Simulation summary

At the HSE06 on r2SCAN geometries level, a Zn atom (bonded to 4 O; 3.99 Å from the defect) at an O vacancy (charge 0; the missing O was bonded to 4 In; nearest metals In at 1.4 Å, In at 2.0 Å, In at 2.4 Å, In at 2.8 Å and Zn at 3.7 Å) in amorphous In-Zn oxide (In:Zn = 2:1) (remark: such values missed their lab check; a learned potential made the glass) shows a QCC C_Q for Zn-67 of -23.2 MHz.

According to PBEsol on r2SCAN geometries, Hf_Ru in a-Ru37Ta37N26 (mean value over the sites sampled) (remark: not checked against measurements; a learned potential made the glass; some hops end in hardly any well; some hops differ from the host atom's; only 1 site gave a value; sites were chosen for an easy hop of the host's atom) has an activation energy offset from ruthenium self-diffusion by vacancy hopping (migration energy difference minus vacancy binding energy) of -1.32 eV.

At the HSE06 hybrid DFT level, a Ga atom (bonded to 1 H at 1.54 Å and 3 N at 1.96 to 2.01 Å; bonded to the added H; 0.7 Å into the GaN from the interface) at an N vacancy with added 2 H (charge +1; 0.3 Å into the amorphous SiO2 from the interface) in a stack of SiO2 on (1-100) GaN (remark: one small model of the interface; atoms move off their sites; a lower structure may be missing) shows an IAO-derived net atomic charge q(Ga) in the ground state of 0.67 e.

At the r2SCAN on r2SCAN+rVV10 geometries level, a C atom (in a molecule with no bond to the surface; bonded to 2 O and C) of intact adsorbed acetic acid on silanol-terminated α-quartz SiO2(0001) slab (geminal SiOH: 9.7 nm⁻²) (adsorbed at an areal density of 0.70/nm²) shows a ground-state partial charge on C from Bader analysis of 1.58 e.

According to r2SCAN ΔSCF, an O atom (neighbours Ga at 1.85 Å (which has 4 O), Ga at 1.88 Å (5 O), Ga at 2.01 Å (5 O)) in amorphous Ga2O3 (undefected host, quenched structure no. 8) (remark: not checked against measurements; a learned potential made the glass) has a ΔBE(O 1s) relative to the O mean in the defect-free film of -0.10 eV.

At the r2SCAN meta-GGA level, an In atom (neighbours O at 2.03, 2.03 and 2.10 Å; H at 1.73 Å; nearest metal Zn at 3.25 Å; 1.73 Å from the defect) at an O vacancy holding one H (charge +1; as H on metal; the missing O was bonded to 2 In and 2 Zn; nearest metals Zn at 2.0 Å, In at 2.1 Å, In at 2.1 Å, Ga at 3.7 Å and Ga at 3.7 Å) in amorphous In-Ga-Zn oxide (In:Ga:Zn = 5:1:6) (remark: such values missed their lab check, which had only other elements; a learned potential made the glass; includes a lasting rearrangement of the glass) shows a C_Q(¹¹⁵In) of -272 MHz and a η (EFG) of 0.79.

At the r2SCAN with semicore states level, an O atom (bonded to 1 Ga and 2 Zn at 1.83 to 1.95 Å) in amorphous Ga-Zn oxide (Ga:Zn = 2:1) (defect-free, quenched sample 8) (remark: such values missed their lab check; a learned potential made the glass) shows an oxygen-17 quadrupolar coupling C_Q of 5.19 MHz.

According to r2SCAN meta-GGA, an O atom (neighbours Ga at 1.90 Å (which has 4 O), Zn at 1.97 Å (4 O), Zn at 2.03 Å (3 O), In at 2.17 Å (5 O); 2.61 Å from the defect) at an O vacancy (charge 0; the missing O was bonded to 1 Ga and 3 Zn; nearest metals Ga at 1.6 Å, Zn at 1.7 Å, Zn at 1.8 Å, Zn at 2.7 Å and Zn at 3.0 Å) in amorphous In-Ga-Zn-O (In:Ga:Zn = 1:3:6) (remark: not checked against measurements; a learned potential made the glass; with the core hole its sign may differ) has an initial-state oxygen 1s core-electron binding energy minus its mean value in the film without defects of 0.91 eV and a defect-induced initial-state shift in the O 1s binding energy of the same atom of 0.22 eV.